Formula  Case  Theory  Remark  Result
ordinary Si-Si bond with 2 additional hydrogen atoms close to the interface between SiO2 and Si0.75Ge0.25(001) coherently strained to Si  1.6 Å into the Si0.75Ge0.25 from interface 1  r²SCAN  one site in one model; one charge is only metastable; the defect moves or rebonds away from this site; its depth differs with its charge; the same calculation in HSE06 missed its lab check  (+2/+1) charge transition level above the VBM of Si0.75Ge0.25 -1.02 eV
B on Si's site with added H near the interface of pseudomorphic Si0.75Ge0.25 on Si(001)  0.7 Å into the Si0.75Ge0.25 from interface 1  r²SCAN  one site in one model; a metastable level in HSE06; the passivant doesn't stay bonded at the defect; the same calculation in HSE06 missed its lab check  (-1/-2) charge transition level above the VBM of Si0.75Ge0.25 0.28 eV